interstitial H in amorphous Ga-Zn oxide (Ga:Zn = 1:5), 150-atom sample no. 6, Fermi level at the conduction band minimum, against ½H2 by DD-PBE0 (remark: a learned potential made the glass; the activation energy is too high, to judge by measurements) → E$_f$ + E$_m$ (lowest formation energy, long-range migration barrier), q = +1 0.90 eV
tin-alloyed rutile TiO$_2$ containing 1 Sn in place of Ti per 8 formula units, (110) epitaxial film at a biaxial misfit strain of 0%, C2/m phase by r²SCAN+rVV10 (remark: not checked against measurements) → average distance from Ti to its bonded neighbors 1.955 Å, smallest nearest-neighbor distance around Ti 1.901 Å, effective coordination number of Ti 5.9, maximum Ti displacement from the ideal position 0.10 Å, average distance from Sn to its bonded neighbors 2.042 Å, smallest nearest-neighbor distance around Sn 2.031 Å
gaseous HONO, name: nitrous acid by r²SCAN-D4//ωB97X-D3(BJ) (remark: not checked against measurements) → vertical detachment energy (VDE) of the anion 0.91 eV
polar orthorhombic (Pca21) ZrO2 with Al on 6.25% of the cation sites and Ta on 6.25% of the cation sites, (001) film at 0% biaxial strain, one quasi-random Zr28Al2Ta2O64 cell by r²SCAN+rVV10 → cell volume per cation 33.45 Å3, avg. polar displacement of anions vs. ideal fluorite lattice sites 0.249 Å, average biaxial film stress σ$_f$ (compressive negative) 0.0 GPa